We ran r2SCAN on MnCo2Pd9 (P4/mmm) (remark: without LO-TO splitting) and found that its maximum zone-center phonon frequency (no LO-TO splitting) is 225 1/cm.

We ran rVV10 on Sn2GeZnS4 (Pm) and found that its hole eff. mass (directional harmonic avg.) is 1.097 m0, its Hill shear modulus is 13.29 GPa, its E_VRH is 34.31 GPa and its ν_H is 0.290.

We ran r2SCAN on Rb2CuNiCl6 (P-3m1) (remark: doubtful) and found that its electronic DOS in a window of about ±0.2 eV centered on the Fermi energy is 0.471 states/eV per atom and its spin polarization near the Fermi level is -99.99 %.

When IrCo3Ru (R3m) is calculated with r2SCAN (remark: doubtful), the enthalpy of formation is 0.12 eV atom⁻¹.

When Ba3FeTa2O9 (P-3m1) (-3% (0001) biaxial strain) is calculated with PBEsol, the electronic DOS in a window of about ±0.4 eV centered on the Fermi energy is 0.183 states/eV per atom, the spin polarization near the Fermi level is -99.88 %, the maximum site-projected spin moment is 3.530 Bohr magnetons, the strain energy is 24.42 meV per atom and the average in-plane stress (tensile positive) is -10.11 GPa.

When Zn2SSe (Cm) (Cm order with 61% unlike pairs) is calculated with SCAN (remark: doubtful: it includes the strain energy of another functional's geometry), the enthalpy of formation is -0.87 eV atom⁻¹.

When Cr8Pt (I4/mmm) (at the lattice parameters of V8Pt) is calculated with r2SCAN, the electronic DOS in a window of about ±0.2 eV centered on the Fermi energy is 1.057 states/eV per atom, the Hill shear modulus is 66.89 GPa, the E_VRH is 174.4 GPa, the elastic tensor component C11 is 251.9 GPa, the elastic tensor component C12 is 90.63 GPa and the elastic tensor component C13 is 96.12 GPa.

We ran PET-OMAD-S+D3(BJ) (machine-learned potential) on ordered Ga0.5Al0.5P (C2/m) and found that its volume per atom is 19.9 A^3/atom.